Calculated properties

Crystal & Symmetry & System & Method & Remark & Result \\
\hline
Ba2Zn & No. 38 & - & r²SCAN & - & density of states within about 0.2 eV of the Fermi energy 0.893 states/eV per atom; ⟨v_F⟩ 3.320 10⁵ m/s; ħω_p (directional average) 2.490 eV; direction-averaged resistivity scaling figure of merit (ρ_0λ) 29.13 10⁻¹⁶ Ω m² \\
Hf2S & No. 194 & +1.2% biaxial strain in the (10-10) plane & HSE12s+SOC & doubtful & density of states within about 0.2 eV of the Fermi energy 0.397 states/eV per atom \\
Mg3La3Sc3CdIn2 & No. 44 & - & SG4 & - & theoretical E_g 0.0 eV \\
VGaRu2 & No. 123 & - & HSE12s & - & lowest Γ-point phonon frequency excluding acoustic modes (imaginary reported as negative) 149.7 cm⁻¹ \\
In2Ga4NP4As & No. 1 & -0.5% biaxial strain in the (100) plane & HSE06 & - & theoretical direct gap E_g,dir 1.089 eV; E_strain 0.516 meV atom⁻¹; average in-plane normal stress (+ tensile, − compressive) -0.808 GPa \\
SrCaCuGa & No. 38 & on the lattice of SrCaPdGa & HISS & - & density of states within about 0.2 eV of the Fermi energy 0.621 states/eV per atom; ⟨v_F⟩ 5.033 10⁵ m/s \\
Sn3Si5 & R3m & - & MACE-MPA-0 (machine-learned potential) & - & B_0 73 GPa \\
InAl6Sb3As4 & C2/m & at 2 GPa & r²SCAN & - & lowest Γ-point phonon frequency excluding acoustic modes (imaginary reported as negative) 47.58 cm⁻¹ \\
Zr6Ti4CuAg & No. 139 & - & PBEsol & - & lowest Γ-point phonon frequency excluding acoustic modes (imaginary reported as negative) 77.59 cm⁻¹ \\
ScAuS2 & No. 156 & - & SOGGA & - & theoretical direct gap E_g,dir 1.069 eV \\
ordered RbCd0.5Zn0.5Bi & No. 187 & on the lattice of Rb2CdZnSb2 & r²SCAN & - & nearest-neighbor distance averaged over all atoms 3.103 Å; mean Bi-site bond distance (CN = 3) 2.724 Å \\
ScC3O6H3 & R3m & - & r²SCAN & - & ρ 2.678 g/cc; nearest-neighbor distance averaged over all atoms 1.255 Å; lattice parameter a 10.01 Å; unit cell dimension c 3.861 Å; mean Sc-site bond distance (CN = 9) 2.345 Å \\